{"compound": "SnBa2Te3(001)", "space_group": "C2/c, monoclinic", "system": "13.6-Å-thick slab", "method": "r²SCAN+SOC", "remark": "doubtful: it includes the strain energy of another functional's geometry", "surface energy γ [J/m²]": 0.31}